We ran LAK ΔSCF on r2SCAN geometries on a Ga atom (with a share of the trapped electrons; neighbours O at 1.89, 1.90, 1.95 and 2.19 Å; nearest metal Zn at 2.60 Å; 3.64 Å from the defect) at an O vacancy holding one H (charge -1; as H on metal; the missing O was bonded to 2 In and 2 Zn; nearest metals Zn at 1.8 Å, In at 2.1 Å, Zn at 2.1 Å, In at 2.4 Å and Ga at 3.3 Å) in a-InGaZnO4 (cooling rate 270 K/ps) (remark: not checked against measurements; a learned potential made the glass; it may ionize in a larger cell; metals trap two of the electrons, and in HSE06 such forms are almost never as stable as charge +1; without the cell's charged background, about 0.2 eV higher per unit of positive charge) and found that its core-electron binding energy shift ΔCEBE of Ga 2p from the Ga mean in the defect-free film is -0.68 eV. We ran HSE06 ΔSCF on r2SCAN geometries on a Ga atom (neighbours O at 1.87, 1.88, 1.92, 1.94 and 2.22 Å; nearest metal Ga at 2.81 Å; 2.31 Å from the defect) at an O vacancy (charge +2; the missing O was bonded to 3 Ga; nearest metals Ga at 2.2 Å, Ga at 2.3 Å, Ga at 2.7 Å, Ga at 3.3 Å and Ga at 3.8 Å) in amorphous Ga2O3 (remark: not checked against measurements; a learned potential made the glass; without the cell's charged background, about 0.2 eV higher per unit of positive charge) and found that its core-electron binding energy shift ΔCEBE of Ga 2p from the Ga mean in the defect-free film is 0.56 eV. We ran r2SCAN ΔSCF on a Ga atom (with a share of the trapped electrons; neighbours O at 1.86, 1.87 and 1.99 Å; nearest metal In at 2.79 Å; 1.6 Å from the defect) at an O vacancy (charge 0; the missing O was bonded to 3 In and 1 Ga; nearest metals Ga at 1.6 Å, In at 1.9 Å, In at 2.4 Å, In at 2.5 Å and In at 3.7 Å) in amorphous ternary oxide containing indium and gallium in a mole ratio of 3 to 1 (remark: not checked against measurements; a learned potential made the glass) and found that its core-electron binding energy shift ΔCEBE of Ga 2p from the Ga mean in the defect-free film is -0.14 eV. We ran LAK ΔSCF on r2SCAN geometries on a Ga atom (neighbours O at 1.83, 1.87 and 1.95 Å; H at 1.53 Å; nearest metal Zn at 2.78 Å; 1.53 Å from the defect) at an O vacancy holding one H (charge -1; as H on metal; the missing O was bonded to 1 Ga and 2 Zn; nearest metals Zn at 1.6 Å, Ga at 1.6 Å, Zn at 2.2 Å, Zn at 2.6 Å and In at 3.3 Å) in amorphous indium gallium zinc oxide with an atomic ratio of In:Ga:Zn = 2:1:1 (remark: not checked against measurements; a learned potential made the glass; the structure isn't a minimum in HSE06; it may ionize in a larger cell; metals trap two of the electrons, and in HSE06 such forms are almost never as stable as charge +1; without the cell's charged background, about 0.2 eV higher per unit of positive charge) and found that its core-electron binding energy shift ΔCEBE of Ga 2p from the Ga mean in the defect-free film is 0.20 eV.